Computed values

Formula; Symmetry; Functional; Remark; Result
Mg3Cd(O2)F6; R-3; HSE06; -; "calculated smallest direct gap 5.02 eV; calculated band gap including spin-orbit coupling 4.97 eV"
In2IrO6; P42/mnm; r²SCAN+rVV10; -; bulk modulus B_0 189 GPa
Zr2VRe3(0001) surface; R-3m; r2SCAN; -; WF 2.77 eV
TaWC2; R-3m; r2SCAN; -; "ρ_calc 15.05 g/cm3; E_coh 7.97 eV atom⁻¹; DOS at E_F 0.368 per eV per atom"
AlTi2VO6; R3; r2SCAN; the magnetic order is undecided; largest atomic magnetic moment 1.91 Bohr magnetons
Y2Zr7N10; P-1; r2SCAN; -; bulk modulus B_0 215 GPa
Ir2Mo3O12; Pbcn; r²SCAN+U; -; "modulus of rigidity (G) 30 GPa; Young's modulus 75 GPa"
alpha-Ga2O3; R-3c; r2SCAN; -; "hole self-trapping energy 0.56 eV; energy of the self-trapped hole level above the valence band maximum 1.81 eV"